LiFeMnO4 (#74) | PBE+U | largest local spin magnetic moment μ_spin 4.270 μ_B